DFT results

At the hybrid DFT (HSE06) level, Ba3As2 (barium arsenide) in P-3m1 shows a computed band gap of 0.9 eV. At the r²SCAN+rVV10 level, InGeSbS in P3m1 shows a computed band gap of 0.6 eV. According to DFT (LDA), Ti2AgAl3 in P3m1 has a density of states within about 0.2 eV of the Fermi level of 0.736 states/eV per atom. According to DFT (LDA), Ta2NbW5 in Pmm2 has a density of states within about 0.2 eV of the Fermi level of 0.821 states/eV per atom.